At the r2SCAN level, Ca2CdZnZr2Ti2O12 (P42, no. 77) shows a bulk modulus of 191 GPa.
According to r2SCAN, TaW4 (C2/m, no. 12) has a bulk modulus of 296 GPa.
At the r²SCAN+rVV10 level, MgInF3 (Pm-3m, no. 221) shows a bulk modulus of 82 GPa.
According to PBEsol, Zr18Mo8B3 (C2/m, no. 12) has a bulk modulus of 141 GPa.
At the r2SCAN level, CuBeAlSi2S7 (P61) shows a bulk modulus of 47 GPa.
According to PBEsol, LaPtAlO (P4/nmm, no. 129) has a bulk modulus of 77 GPa.
According to r2SCAN, Ca2SnN (Cmcm, no. 63) has a bulk modulus of 55 GPa.
According to r2SCAN, IrAl3 (P63/mmc, no. 194) has a bulk modulus of 165 GPa.
At the r2SCAN level, lutetium scandate (LuScO3) (R3c, no. 161) shows a bulk modulus of 171 GPa.
At the r2SCAN level, NaLa2CuGa2Ta2O12 (P42/n, no. 86) shows a bulk modulus of 185 GPa.
At the r2SCAN level, normal spinel magnesium orthostannate shows a bulk modulus of 158 GPa.
According to r2SCAN, KLaO2 (R-3m, no. 166) has a bulk modulus of 71 GPa.